DFT results

Calculations on Cs2Ba4Si2O8(O2) in I4/m with r2SCAN yield a ΔEf of -2.68 eV per atom.

Calculations on K2LaIO6 in Fm-3m with r2SCAN+rVV10 yield a ΔEf of -1.92 eV per atom.

Calculations on Pa3UN6 in R3 with PBE yield a ΔEf of -1.45 eV per atom.

Calculations on Ca2FeTeCl4 in P-3m1 with r2SCAN+U+rVV10 yield a ΔEf of -2.00 eV per atom.

Calculations on NdB12 in Fm-3m with PBE yield a ΔEf of -0.20 eV per atom.

Calculations on GdScWO6 in P21 with r2SCAN+U yield a ΔEf of -3.20 eV per atom.

With PBE, we obtain for YAgSn in P63mc a ΔEf of -0.62 eV per atom.

With HSE06, we obtain for BaAg2SiS4 in I-42m a ΔEf of -1.04 eV per atom.

With PBE, we obtain for K2PtBr6 in P21/c a ΔEf of -1.01 eV per atom. Experimentally, K2PtBr6 (Fm-3m) has a formation enthalpy of -1040 kJ/mol (single crystal, 298 K).

With r2SCAN+rVV10, we obtain for K2NaBi in P63/mmc a ΔEf of -0.53 eV per atom.

Calculations on Ir2CuBe3 in P-3m1 with r2SCAN yield a ΔEf of -0.50 eV per atom.

With PBE, we obtain for CrIrP in P-62m a ΔEf of -0.41 eV per atom.

With r2SCAN, we obtain for FeRuF6 in R-3 a ΔEf of -2.22 eV per atom.

With r2SCAN, we obtain for Y2Ni17 in R-3m a ΔEf of -0.17 eV per atom.

Calculations on Cs2Ni3S4 in P63/mmc with r2SCAN+rVV10 yield a ΔEf of -0.91 eV per atom.

With r2SCAN, we obtain for Zr2RhH4 in I4/mcm a ΔEf of -0.47 eV per atom.

Calculations on B2 YAu with r2SCAN yield a ΔEf of -0.92 eV per atom.

Calculations on ReBe16B6 in Fd-3m with PBEsol yield a ΔEf of 0.20 eV per atom.

Calculations on CsNiCl3 in Pm-3m with PBE yield a ΔEf of -1.16 eV per atom.

With r2SCAN+U, we obtain for Na7Fe2O2Cl9 in C2/m a ΔEf of -1.82 eV per atom.

Calculations on Tl2AgGaF6 in C2/m with r2SCAN yield a ΔEf of -2.23 eV per atom.

Calculations on Sr4SiIBr3 in C2/m with r2SCAN yield a ΔEf of -1.69 eV per atom.

With r2SCAN, we obtain for LiSiBO4 in Pc a ΔEf of -2.77 eV per atom.

Calculations on Ca2Re2Si2B in I4/mmm with r2SCAN yield a ΔEf of -0.39 eV per atom.

With r2SCAN+rVV10, we obtain for Li2Ba6Cd2S9 in P-3m1 a ΔEf of -1.89 eV per atom.

Calculations on RbB2O3F in P-3 with r2SCAN yield a ΔEf of -2.69 eV per atom.

Calculations on Tl2Cd2Te3 in Cmc21 with r2SCAN yield a ΔEf of -0.47 eV per atom.

With HSE06, we obtain for FePO4-II a ΔEf of -2.11 eV per atom. In experiments on FePO4 (phase not stated), the formation enthalpy is -1297 kJ/mol.

With r2SCAN, we obtain for Li2Pd in P63/mmc a ΔEf of -0.28 eV per atom.

Calculations on NaInPo2 in I-42d with PBE yield a ΔEf of -0.41 eV per atom.

With PBE, we obtain for CsIF6 in Fm-3m a ΔEf of -1.96 eV per atom.

Calculations on TlSr2O3Br in P-6m2 with r2SCAN yield a ΔEf of -2.18 eV per atom.